Computed values

Compound  Case  Method  Remark  Result
O_i in amorphous InGaZnO₄  at a site where it rests at charge 0 as a peroxide ion, with O bonded to Ga at 1.98 Å, Zn at 2.23 Å, In at 2.25 Å, and O bonded to Ga at 1.97 Å, Zn at 2.43 Å, Fermi level at the conduction band minimum, against ½O2  DD-PBE0  a learned potential made the glass; not checked against measurements, and a related check on crystals missed; one site in one model  formation energy (charge 0) 1.21 eV; formation energy (charge -2) -2.30 eV
adsorbed Al(N(CH3)2)3Cl on the Al–Sc-terminated (111) surface of Al3Sc  -  RPBE//rev-vdW-DF2  the same calculation in rev-vdW-DF2 missed its lab check  formation energy (against Al(s), CH4(g), NH3(g), HCl(g) and H2(g)) 5.11 eV